First-principles data

Task: estimate the r2SCAN+rVV10 result for Sc3Se4 (I4_132, No. 214).
Answer: volume 22.7 Å³/atom